When the (100) surface plane of tetragonal DyCu2Si2 (dysprosium copper silicide) (I4/mmm) (d_slab = 3.9 Å) is calculated with PBEsol+SOC, the work function is 4.12 eV. When the (001) surface of HfTi4C2N3 (C2/m) (19.3 Å film) is calculated with r2SCAN+SOC, the work function is 3.73 eV. We ran HSE06 on the (010) surface plane of monoclinic intermetallic PdAuBi4 (P21/c) (d_slab = 13.6 Å) and found that its work function is 4.11 eV. We ran rev-vdW-DF2 on the (11-20) surface of LaRu (P63/mmc) (4.9 Å film) and found that its work function is 2.31 eV. When the (110) surface of Ta2NbMo3 (P4/mmm) (4.5 Å film) is calculated with HSE06, the work function is 4.53 eV. When the (110) surface plane of cubic intermetallic MgRhCuSn (F-43m) (d_slab = 6.7 Å) is calculated with PBEsol, the work function is 4.35 eV. We ran r²SCAN on a (100) film of Co3Si (about 8 Å thick, with Ni for the outermost Co) (remark: doubtful) and found that its work function is 4.90 eV. We ran vdW-DF3-opt1 on the (100) surface plane of orthorhombic intermetallic Sc3Pt2Al (Immm) (d_slab = 5.3 Å) and found that its work function is 3.78 eV. When the (001) surface of V (Fd-3m) (4.6 Å film) is calculated with vdW-DF, the work function is 3.13 eV. As measured, V (bcc, Im-3m) has a work function of 4.11 eV (photoelectric). When the (010) surface of PtNiCu6 (C2/m) (9.1 Å film) is calculated with SOGGA, the work function is 4.91 eV. We ran HISS+SOC on a film with its surfaces parallel to the (010) planes of intermetallic Ba2PtAuAl4 (thickness ≈ 8 Å, indices referred to the ordered cell, Sn substituted for the outermost Al) (remark: doubtful: this k-mesh is coarse for a metal) and found that its work function is 3.86 eV. When the (100) surface plane of monoclinic Hf2Ti3Ge4 (hafnium titanium germanide) (P21/c) (d_slab = 12.9 Å) is calculated with r²SCAN, the work function is 4.89 eV.